DFT results

According to GGA-PBE, a neutral Cd interstitial in CdHfO3 (space group R32) (30-atom cell) has a max. displacement of host atoms of 1.347 Å.
At the r2SCAN+rVV10 level, alpha-BeCl$_{2}$ (space group Ibam, orthorhombic) (remark: doubtful: it includes the strain energy of another functional's geometry) shows a heat of formation of -1.68 eV atom⁻¹. In the lab, it shows a formation enthalpy of -117.1 kcal/mol (α', direct combustion of elements).
At the GGA-PBE level, orthorhombic RuCoNiSi$_{6}$ (space group Imm2, orthorhombic) shows a calculated band gap of 0.00 eV.
At the GGA-PBE level, rhombohedral AgBiS$_{2}$ (space group R-3m, rhombohedral) (remark: doubtful: it includes the strain energy of another functional's geometry) shows a heat of formation of -0.21 eV atom⁻¹. In the lab, AgBiS2 (phase not stated) shows a formation enthalpy of -118.6 kJ/mol (298 K, EMF).
According to SCAN, a Sn atom occupying an Al lattice site ($\mathrm{Sn_{Al}}$) (site 2 of 2) in monoclinic Al$_{2}$AsSb (space group P2, monoclinic) (site fraction 1/12) (remark: doubtful: it includes the strain energy of another functional's geometry) has a substitution energy of 1.56 eV.
At the PET-OMat-S (machine-learned potential) level, chalcopyrite InGaP$_{2}$ shows a heat of formation of -0.32 eV atom⁻¹.
At the GGA-PBEsol level, a Sb atom occupying a Si lattice site ($\mathrm{Sb_{Si}}$) (site 3 of 3) in orthorhombic Sn$_{2}$GeSi$_{5}$ (space group Cmm2, orthorhombic) (site fraction 1/20) shows a lattice parameter a of 8.126 Å, a lattice parameter b of 8.166 Å, a lattice parameter c of 5.772 Å, an average nearest-neighbor distance at the 4-coordinate dopant site of 2.702 Å and an atomic volume change ΔΩ/Ω$_{0}$ of 1.506 %.
At the GGA-PBE level, neutral antisite Ge on the Mo sublattice ($\mathrm{Ge_{Mo}}$) in tetragonal MoGeSi (space group I4mm, tetragonal) (supercell size: 27 atoms) shows an electronic DOS in a window of about ±0.4 eV centered on the Fermi energy of 0.283 states/eV per atom.
According to MACE-MPA-0 (machine-learned potential), cubic MnFePtGa (space group F-43m, cubic) has an average volume per atom of 13.8 Å3/atom.
According to GGA-PBE, a neutral vacant La site ($\mathrm{Vac_{La}}$) in tetragonal LaAlO$_{3}$ (space group I4/mcm, tetragonal) (relative to the pure elements, supercell of 40 atoms) has a defect formation enthalpy ΔH$_{f}$ of 11.93 eV.
According to PBE+D3(BJ), a 2D form of monoclinic Bi$_{4}$Sb$_{2}$Se$_{3}$Te$_{6}$ (space group Cm, monoclinic) (2-layer slab) (remark: doubtful) has an E$_{vac}$ − E$_{CBM}$ of 4.45 eV.
At the GGA-PBEsol level, monoclinic Sc$_{2}$TiSiO$_{7}$ (space group Cm, monoclinic) shows a lattice parameter a of 6.402 Å, a lattice parameter b of 8.669 Å, a lattice parameter c of 4.952 Å, a D$_{calc}$ of 3.429 g cm⁻³, an average nearest-neighbour interatomic distance of 1.778 Å and a conventional-cell β of 101.7 degrees.
At the PET-OMat-S (machine-learned potential) level, orthorhombic Co$_{3}$NiCu (space group Imm2, orthorhombic) shows a B$_{0}$ of 182 GPa.
At the GGA-PBEsol level, cubic Si$_{4}$Ge$_{3}$C (space group P-43m, cubic) shows an electronic DOS in a window of about ±0.4 eV centered on the Fermi energy of 0.102 states/eV per atom.
At the HSE06@PBE level, the (010) surface of CaF2 (space group Pnma) (5.5 Å film) shows a calculated band gap of 8.89 eV. Measurements on bulk CaF2 (Fm-3m) find a band gap of 12.0 eV (approximate value).
According to r²SCAN, tetragonal ThGaSi (space group I-4m2, tetragonal) has an electronic DOS in a window of about ±0.4 eV centered on the Fermi energy of 0.603 states/eV per atom.